DFT results

orthorhombic SrH2O2 (space group Pnma), scandium-on-strontium substitution, site fraction 1/8
functional: GW (G0W0@r2SCAN)
computed largest spacing between adjacent energy levels near the Fermi level: 3.840 eV
computed occupied-unoccupied gap: 1.487 eV

Cd2STe (space group I-42d), neutral Cd interstitial, 40-atom cell
functional: DFT (LDA)
remark: doubtful
computed largest spacing between adjacent energy levels near the Fermi level: 0.335 eV